{"formula": "luzonite Ga3AlAs4", "sg": "P-43m", "case": "Cr on Al's site, an ordered alloy", "xc": "DD-RSH-CAM", "remark": "less sure for a partly filled d or f shell; this method missed its lab check", "(0/-) charge transition level above the VBM [eV]": 0.52, "(0/-) charge transition level below the CBM [eV]": 1.37}
{"formula": "β-Ga2O3", "case": "(C_O–H_i) defect complex, 3-fold Ga-coordinated O site, mean distance 1.91 Å, total magnetic moment 0 μB for q = +1 and 1 μB for q = 0, metastable configuration for q = +1", "xc": "r2SCAN", "remark": "one charge is never the lowest (negative U); this method missed its lab check", "(+/0) charge transition level above the VBM [eV]": 1.61, "(+/0) charge transition level below the CBM [eV]": 1.41}
{"formula": "3C-SiC", "sg": "F-43m", "case": "vanadium (V, which isn't a vacancy) on Si's site, net spin 1 μB at charge 0 and 2 μB at charge -1", "xc": "DD-r2SCAN", "(0/-) charge transition level above the VBM [eV]": 2.15, "(0/-) charge transition level below the CBM [eV]": 0.46}
{"formula": "HfZrO4 (hafnium zirconium oxide)", "sg": "Cmmm", "case": "Pd_Hf", "xc": "r2SCAN with HSE06 band edges", "remark": "less sure for a partly filled d or f shell; the host's gap may be too narrow", "(2-/3-) charge transition level above the VBM [eV]": 4.01, "(2-/3-) charge transition level below the CBM [eV]": 1.28, "(3-/4-) charge transition level above the VBM [eV]": 4.26, "(3-/4-) charge transition level below the CBM [eV]": 1.04}